First-principles data

When O4SiZn2-II (ε = -3% along [001], all other strain components zero) is calculated with LDA, the average electron effective mass is 0.34 m₀.